According to DFT (r2SCAN), Co₄FeMnSi₂ in P4/mmm has a density of 7.67 g/cm^3, a formation energy with respect to competing phases of -12 meV atom⁻¹, a cohesive energy per atom of 4.97 eV per atom and a total DOS at the Fermi energy of 0.18 per eV per atom.
According to hybrid DFT (HSE06), B₃ON₂F in P2₁2₁2₁ has a calculated smallest direct gap of 6.00 eV.
According to DFT (r2SCAN), Sc₃SiSe₂ in C2/c has a total magnetic moment per atom of 0.00 μ_B/atom.
At the DFT (r2SCAN) level, Nb₆Sc₅MgO₂₄ in P1̄ shows a bulk modulus of 166 GPa.
According to r2SCAN+DMFT at 600 K with a fixed double counting, Al₃Co₉Ti₄ in Pm3̄m (double counting: fixed, kelvin: 600) has a magnetic-ion share of the DMFT DOS at the gap edge where that share is smaller (0 if gapless or if a wide band sets the gap) of 0.00 %.
According to r2SCAN+rVV10, B₃C₂N₅ in P3m1 has a total magnetic moment per atom of 0.00 μ_B/atom.
At the r2SCAN+rVV10 level, ordered Mg₀.₂Cd₀.₄Zn₀.₄Se in I4̄m2 shows a volume per atom of 25.4 Å3/atom.
According to DFT (r2SCAN), ScAg3Hg2 in C2/m has a volume per atom of 19.4 Å3/atom.
According to a learned potential, on slabs that it relaxed and DFT didn't, Cs₃Mo₁₂O₄₀As in I23 has a mean surface energy γ of the equilibrium morphology (slabs relaxed by ML force field, not by DFT) of 0.20 J/m², a surface area share of the dominant form in the equilibrium morphology (slabs relaxed by ML potential, not DFT) of 78 %, a flatness of the Wulff construction from slabs optimized with a machine-learned interatomic potential and not with DFT of 1, an elongation of the Wulff construction from slabs optimized with a machine learning interatomic potential but not with DFT of 1 and an ECS sphericity from MLFF-relaxed slabs without DFT relaxation of 0.88.
According to DFT (r2SCAN), GaCsH₃ in P3̄m1 has a density of 3.14 g/cm^3 and a cohesive energy per atom of 2.37 eV per atom.
At the DFT (r2SCAN) level, the (100) surface of IrSnTe in P2₁/c (remark: on (100), next to Ir) shows a DFT-r2SCAN reaction barrier for CH₄ dissociation starting from the free molecule and clean surface of 0.83 eV, an ETS(CH₄ dissociation, r²SCAN) of 0.83 eV and a CH₄ dissociated-state energy with the fragments next to each other (r2SCAN meta-GGA) of 0.44 eV.
At the DFT (r2SCAN) level, BaYCuSe3 in P21/m shows a bulk modulus of 48 GPa.
According to DFT (r2SCAN), Ti₃FeO₇ in P1̄ has a volume per atom of 10.5 Å3/atom.
At the r2SCAN+U+rVV10 level, NiNb₂O₆ (nickel niobate) in P4₂/mnm shows a maximum local magnetic moment of 1.70 μB, a magnetisation μ0M of 0.00 T and an energy advantage of parallel spin alignment over the best alternative arrangement of -5 meV per magnetic atom.
At the DFT (r2SCAN) level, Lu₂Ca₄O₇ in Cmcm shows a formation energy of -3.43 eV per atom.
According to DFT (r2SCAN), Zr₂NiTe₄ in C2/m (spin-paired calculation) has a formation energy of -0.90 eV per atom.